Simulation summary

Crystal  Symmetry  Theory  Permittivity at 633 nm (ε1)  Permittivity at 633 nm (ε2)
Sc4BiSe2  Cmcm, orthorhombic  r²SCAN  -0.94  12
CaLaNi2In4  Amm2, orthorhombic  r²SCAN  1.4  21